Calculated properties

CH3CHCH2 adsorbate on an ε-TaN(10-11) slab with N termination
functional: detailed balance with unit sticking on RPBE//rev-vdW-DF2
remark: the same calculation in rev-vdW-DF2 missed its lab check on binding energies
log10(k_des/s⁻¹) at 200 °C: 8.3
log10(k_des/s⁻¹) at 300 °C: 10.0
log10(k_des/s⁻¹) at 400 °C: 11.2

N2O adsorbed on the clean, buckled-dimer Si(100)-p(2×2) surface, molecular adsorbate, areal density 0.85 nm⁻²
functional: r²SCAN+rVV10
remark: this method missed its lab check; at best metastable, as a reacted form is lower in r2SCAN+rVV10
E_slab+ads − E_slab − E_ads,free: -1.09 eV

a 2-atom In cluster on bare monoclinic HfO2(-111), lowest form found, unreacted with the surface
functional: HSE06+D3(BJ)//r²SCAN+rVV10
remark: the same calculation in r2SCAN+rVV10 missed its lab check
energy gain per atom on clustering of isolated adatoms (positive if clustering is favourable): 0.28 eV
energy to remove one atom from the cluster as an isolated adatom: 0.57 eV
mean adsorption energy per atom relative to free atoms (positive = exothermic): 1.72 eV

Se-site Nb in free-standing 2H-WSe2 single layer
functional: dielectric-dependent range-separated hybrid r²SCAN
thermodynamically stable charge state with the Fermi level at mid-gap: 0.00 e
upper limit of the stable charge-state range: 1 e
stable charge state, min.: -1 e